{"formula": "La2FeAlO6", "sg": "I4/m", "case": "+1.5% biaxial strain in the (001) plane", "xc": "SevenNet-0 (machine-learned potential)", "remark": "not the ground state", "E_strained − E_unstrained [meV/atom]": 4.066, "mean in-plane normal stress in the tension-positive convention [GPa]": 3.618}
{"formula": "Tl3VSe4", "sg": "#217", "case": "+4.5% biaxial strain parallel to (111), zero out-of-plane strain", "xc": "PET-OMAD-S (machine-learned potential)", "E_strained − E_unstrained [meV/atom]": 16.18, "mean in-plane normal stress in the tension-positive convention [GPa]": 1.879}
{"formula": "Zn2SSe", "sg": "#115", "case": "+2.4% (001) biaxial strain", "xc": "PBEsol", "E_strained − E_unstrained [meV/atom]": 6.070, "mean in-plane normal stress in the tension-positive convention [GPa]": 1.915}
{"formula": "4H-SiC", "case": "sheared by +1.5% between the [0001] and [1-100] axes", "xc": "non-SCC DFTB (tight binding)", "E_strained − E_unstrained [meV/atom]": 1.233, "shear stress σs [GPa]": 2.497}
{"formula": "CuAgIn2Se2Te2", "sg": "P1", "case": "+1.5% shear strain between [010] and [100]", "xc": "PBEsol", "E_strained − E_unstrained [meV/atom]": 0.476, "shear stress σs [GPa]": 0.360}
{"formula": "Hf2GeS4Se2", "sg": "#8", "case": "uniaxially strained by -1% along [010]", "xc": "vdW-DF", "E_strained − E_unstrained [meV/atom]": 0.866, "uniaxial stress (tension positive) [GPa]": -1.098}
{"formula": "AlB2N3", "sg": "#8", "case": "uniaxially strained by -1% along [100]", "xc": "SCAN+rVV10", "E_strained − E_unstrained [meV/atom]": 0.814, "uniaxial stress (tension positive) [GPa]": -2.630}
{"formula": "TeS", "sg": "#1", "case": "-2% (001) biaxial strain", "xc": "optPBE-vdW", "E_strained − E_unstrained [meV/atom]": 1.741, "mean in-plane normal stress in the tension-positive convention [GPa]": -0.439}